Within ωB97M-V/SMD//B3LYP-D4 with no outer waters and a literature proton hydration energy, the acid dissociation equilibrium [Au(C$_{6}$H$_{5}$N$_{3}$)(H$_{2}$O)$_{3}$]³⁺ ⇌ [Au(C$_{6}$H$_{5}$N$_{3}$)(OH)(H$_{2}$O)$_{2}$]²⁺ + H⁺ in water (ligand, in any protonation state: benzotriazole) (remark: this method missed its lab check; the method's mean absolute error on like measurements is 4.1 log units) is found to have an ionisation constant pKa at 25 °C of -19.2 and a standard Gibbs free energy of reaction at 25 °C of -109.6 kJ mol⁻¹.
An I atom (in H2ISi; bonded to Si, and to Cu of the surface) of reacted SiH2I2 (split into H2ISi (on Cu and O) and I (on Cu)) on bare Cu$_{2}$O (111) substrate (coverage 0.81 per nm²) was studied in r²SCAN ΔSCF on r²SCAN+rVV10 geometries (remark: not checked against measurements; another termination may be more stable; the surface is metastable, as it has a lower form; includes a rearrangement of the slab; other products may be lower), where its I 3d5/2 binding energy minus that of I bonded to Si in gaseous SiH$_{2}$I$_{2}$ equals -0.85 eV, its initial-state contribution to the iodine 3d5/2 chemical shift from iodine bonded to silicon in SiH$_{2}$I$_{2}$ vapour equals 1.04 eV and its final-state contribution to the I 3d5/2 core-level shift relative to I bonded to Si in gas-phase SiH$_{2}$I$_{2}$ equals -1.89 eV.
the third transition state in the aqueous oxidation of the Si-Si bond of Si(SiH3)F2-SiH3 (a cluster model of silicon) by HO2⁻ (6 further explicit waters, etchant at 1 mol/L, multistep oxidation; at this point: Si-O forms, Si-Si breaks, O-O breaks and H transfer) was studied in ωB97M-V/SMD//B3LYP-D4, where its Si-Si Wiberg bond order (bond to the leaving group) equals 0.64, its q$_{IAO}$(central Si) equals 1.33 e and its charge of the departing Si atom in the intrinsic atomic orbital basis equals 0.25 e.
gaseous IrCp(C2H4)(CO) (name: carbonyl(cyclopentadienyl)(ethylene)iridium) was studied in G0W0@ωB97X-D3(BJ)//ωB97X-D3(BJ) (remark: not checked against measurements), where its binding energy of occupied level 7, counted from the highest, with levels of like energy grouped equals 12.6 eV, its binding energy of occupied level 8, counted from the highest, with levels of like energy grouped equals 13.6 eV, its binding energy of occupied level 9, counted from the highest, with levels of like energy grouped equals 14.1 eV, its binding energy of occupied level 10, counted from the highest, with levels of like energy grouped equals 14.6 eV, its binding energy of occupied level 11, counted from the highest, with levels of like energy grouped equals 14.8 eV and its binding energy of occupied level 12, counted from the highest, with levels of like energy grouped equals 15.6 eV.
Within r²SCAN on HSE06 geometries, Si$_\text{B}$-V$_\text{B}$ in c-boron nitride (charge -1, spin 1/2, about Cs symmetry, nucleus: N with 2 B at 1.47 Å and 1 Si at 1.62 Å, 2.64 Å from the atom with the most spin) (remark: in a test radical the isotropic part was over 25% off the all-electron value) is found to have an isotropic hyperfine parameter A$_{iso}$ of ¹⁴N of 4.86 MHz and a ¹⁴N dipolar HFCC A$_{dip}$ (A∥ = A$_{iso}$ + 2A_dip) of 1.84 MHz.
Within HSE06, Ni$_\text{Si}$ in zinc-blende SiGe (an ordered alloy, charge -2, spin 1, about C3v symmetry, nucleus: Si with 4 Ge at 2.40 Å, 7.84 Å from the atom with the most spin, mean of 6 alike) (remark: the isotropic part lacks core polarization) is found to have a ²⁹Si Fermi contact term of -3.70 MHz and an anisotropic ²⁹Si hyperfine constant b (A∥ = a + 2b) of -0.53 MHz.
Within B3LYP-D4/C-PCM with 12 explicit outer waters, the aqueous [Cu(C$_{6}$H$_{6}$NO$_{6}$)(H$_{2}$O)$_{2}$]⁻ ion (octahedral, doublet, ligand bound by 1 amine N and 3 carboxyl O; ligand, in any protonation state: nitrilotriacetate) is found to have an average bond distance between Cu and the carboxyl O of the ligand of 2.163 angstrom, a mean coordination bond length ⟨Cu–N(amine)⟩ of 2.050 angstrom, a Cu–water bond distance (avg.) of 2.204 angstrom, a count of donated hydrogen bonds to outer-sphere water of 4 and a number of hydrogen bonds accepted from outer-sphere water molecules of 9.
Within optB88-vdW//rev-vdW-DF2, the reaction IrCp(CO)2* → IrCp(CO)* + CO* on Ir(111) precovered with 7.4 O per nm² (1.61 nm² cell) (remark: the same calculation in rev-vdW-DF2 missed its lab check on clean surfaces' barriers; it binds differently on the clean surface) is found to have a ΔE$_{TS}$ relative to the clean surface (gas-phase reference for both) of 0.93 eV.
the gas-phase dissociative ionization e⁻ + Zr(vinyl)(NMe2)3 → Zr(NMe2)3 + C2H3⁺ + 2 e⁻ was studied in ωB97M-V//ωB97X-D3(BJ) (remark: not checked against measurements), where its thermodynamic threshold energy at 0 K equals 12.06 eV.
An O atom (bonded to 2 Al at 1.70 to 1.72 Å with an angle of 142°; 3.1 Å from the defect's centre; 2.7 Å into the amorphous Al2O3 from the electrode's outer plane) at Si on Mo's site (0.3 Å into the electrode from the electrode's outer plane) in a stack of Mo(110)/a-Al$_{2}$O$_{3}$/Mo(110) stack with 6.2 extra O atoms per nm² was studied in r²SCAN ΔSCF (remark: atoms' shifts narrowly missed their lab check; one small model of the interface; the stack has a lower, rebuilt form; the oxide's binding energies are probably too high), where its O 1s BE (vs. E$_{F}$, calibrated to one measured line) equals 530.25 eV.
Within r²SCAN ΔSCF on r²SCAN+rVV10 geometries, a surface Ta atom (bonded to 5 N, and to Cl of the adsorbate; 0.6 Å below the adsorbate-free surface's top heavy atom) beside the adsorbed product of the step MoO2Cl2 → MoO2Cl* + Cl* on clean, distorted cubic TaN(100) surface (coverage 0.65 per nm²) (remark: its lab check passed, but had no case like this; the thin slab distorts; the surface is metastable, as it has a lower form; the program warned about the relaxation's electronic state; the slab is probably too thin, so it may be 0.4 eV off; its calibration, in a metal, may not carry over; the product may have lower forms) is found to have a Ta 4f7/2 binding energy (referenced to the Fermi level, calibrated to one measured line) of 24.18 eV.
gaseous HfCp(NH2)2 (name: diamido(cyclopentadienyl)hafnium) was studied in G0W0@ωB97X-D3(BJ)//ωB97X-D3(BJ) (remark: not checked against measurements), where its binding energy of occupied level 13, counted from the highest, with levels of like energy grouped equals 25.1 eV, its binding energy of occupied level 14, counted from the highest, with levels of like energy grouped equals 26.9 eV, its binding energy of occupied level 15, counted from the highest, with levels of like energy grouped equals 39.0 eV and its binding energy of occupied level 16, counted from the highest, with levels of like energy grouped equals 39.4 eV.